zinc-blende BN, C_N-Mg_B, charge -1, spin 1/2, about C3v symmetry, nucleus: B with 1 C at 1.54 Å and 3 N at 1.57 to 1.58 Å, 1.54 Å from the atom with the most spin, mean of 3 alike by HSE06 -> quadrupole coupling eQVzz/h of ¹¹B -1.42 MHz, field-gradient asymmetry η 0.02, net spin on the atom (in its Voronoi cell) 0.002 electrons, net s spin on the atom (in its PAW sphere) -0.005 electrons, net p spin on the atom (in its PAW sphere) -0.013 electrons